Computed values

HSE06 on r2SCAN geometries predicts that an O atom (bonded to 2 In and 2 Zn at 2.00 to 2.24 Å) in amorphous InGaZnO4 (cooled at 3 K/ps) (defect-free, quenched sample 4) (remark: such values missed their lab check; a learned potential made the glass) has a nuclear quadrupole coupling constant C_Q of ¹⁷O of -2.01 MHz.